First-principles data

fcc Cu Σ7 (111) twist boundary with H, interstitial occupancy, solute areal density of 2.58×10¹⁴ cm⁻²
functional: PBEsol + Landauer transport
remark: the same calculation in r2SCAN missed its lab check on pure metals' clean boundaries; the solute changed the boundary's structure; may not be converged
specific resistance added to the clean boundary's: 0.017 fΩ m²
specific resistance: 0.123 fΩ m²
mean electron reflection probability: 12.1 %
Landauer conductance per area: 0.9797 ×10¹⁵ S/m²

Ag at the Σ7 (321)[-111] symmetric tilt grain boundary in fcc Rh, substituting for Rh, 1.23 solute atoms per nm²
functional: r2SCAN + Landauer transport
remark: this method missed its lab check on pure metals' clean boundaries; may not be converged
specific resistance added to the clean boundary's: 0.008 fΩ m²
specific resistance: 0.511 fΩ m²
mean electron reflection probability: 54.1 %
Landauer conductance per area: 1.059 ×10¹⁵ S/m²

Sn at the Σ3 (111)[1-10] symmetric tilt grain boundary in bcc W, substituting for W, 5.75 solute atoms per nm²
functional: LAK + Landauer transport
remark: the same calculation in r2SCAN missed its lab check on pure metals' clean boundaries; may not be converged
specific resistance added to the clean boundary's: 0.73 fΩ m²
specific resistance: 2.41 fΩ m²
mean electron reflection probability: 63.9 %
Landauer conductance per area: 0.2656 ×10¹⁵ S/m²

Ti substituting for Si at the (111) twin boundary in MnP-type NiSi, 0.88 solute atoms per nm²
functional: r2SCAN + Landauer transport
remark: this method missed its lab check on pure metals' clean boundaries; may not be converged
specific resistance added to the clean boundary's: 0.1 fΩ m²
specific resistance: 1.66 fΩ m²
mean electron reflection probability: 50.4 %
Landauer conductance per area: 0.3039 ×10¹⁵ S/m²

W on the Al site at the Σ3 (111)[1-10] symmetric tilt grain boundary of CsCl-type RuAl, boundary loaded with 6.49 solute atoms per nm²
functional: r2SCAN + Landauer transport
remark: this method missed its lab check on pure metals' clean boundaries; the solute hardly binds there; the solute's site lies off the boundary plane; may not be converged
specific resistance added to the clean boundary's: 1.3 fΩ m²
specific resistance: 2.80 fΩ m²
mean electron reflection probability: 79.5 %
Landauer conductance per area: 0.2838 ×10¹⁵ S/m²

fcc Al Σ3(112)[1-10] symmetric tilt GB with H solute, interstitial occupancy, solute areal density of 1.28×10¹⁴ cm⁻²
functional: PBEsol + Landauer transport
remark: the same calculation in r2SCAN missed its lab check on pure metals' clean boundaries; the solute changed the boundary's structure; may not be converged
specific resistance added to the clean boundary's: 0.008 fΩ m²
specific resistance: 0.304 fΩ m²
mean electron reflection probability: 31.2 %
Landauer conductance per area: 1.027 ×10¹⁵ S/m²

substitutional Mn on the Si sublattice at the Σ5 (310)[001] symmetric tilt boundary in fluorite CoSi2, boundary loaded with 1.12 solute atoms per nm²
functional: PBEsol + Landauer transport
remark: the same calculation in r2SCAN missed its lab check on pure metals' clean boundaries; a lower structure may exist; what a magnetic solute adds depends strongly on the functional; may not be converged
specific resistance added to the clean boundary's: 0.24 fΩ m²
specific resistance: 2.47 fΩ m²
mean electron reflection probability: 66.6 %
Landauer conductance per area: 0.2698 ×10¹⁵ S/m²

Sc at the Σ13(431)[-111] symmetric tilt GB in bcc Mo, dopant on Mo site, 3.95 dopant atoms/nm²
functional: r2SCAN + Landauer transport
remark: this method missed its lab check on pure metals' clean boundaries; may not be converged
specific resistance added to the clean boundary's: 0.098 fΩ m²
specific resistance: 0.908 fΩ m²
mean electron reflection probability: 51.8 %
Landauer conductance per area: 0.5701 ×10¹⁵ S/m²